Simulation summary

crystal, space group, system, theory, remark, result
lanthanum scandium copper oxide (LaScCu2O4), C2/m, -, PBE, doubtful, hole mass (harmonic mean over directions) 3.784 m_e
LuScSi2O7, C2, -, PBE, -, hole mass (harmonic mean over directions) 2.748 m_e
Li4NCl, R-3m, "-3% biaxial strain in the (0001) plane, other dimensions held", PBEsol, doubtful, hole mass (harmonic mean over directions) 0.982 m_e
rhombohedral SbI3, R-3, -, PBEsol+D3(BJ), -, hole mass (harmonic mean over directions) 1.553 m_e
sodium lithium tantalum oxide (NaLiTa2O6), R3, -, LDA, -, hole mass (harmonic mean over directions) 2.622 m_e
ordered SnS1.5Se0.5, Pmc2_1, "+2.4% uniaxial strain along [010], other dimensions held", LDA, doubtful, hole mass (harmonic mean over directions) 0.685 m_e
lanthanum lutetium scandium oxide (LaLuSc2O6), P-3m1, -, r²SCAN, -, hole mass (harmonic mean over directions) 2.012 m_e
indium gallium aluminum phosphide (In3Ga2AlP6), P3m1, -, PBE, -, hole mass (harmonic mean over directions) 0.210 m_e
Mg2HgZnS4, Cm, -, PBEsol, -, hole mass (harmonic mean over directions) 0.612 m_e; shear modulus (Hill average) 19.51 GPa; Young's modulus (Hill average) 53.01 GPa
Ba4CaSn5O15, P4/mmm, -, PBE, doubtful, hole mass (harmonic mean over directions) 1.221 m_e
Zn4SSeTe2, R3m, -, PBE, -, hole mass (harmonic mean over directions) 0.198 m_e
lanthanum lutetium oxide (LaLuO3), P2_1/m, -, PBEsol, doubtful, hole mass (harmonic mean over directions) 4.971 m_e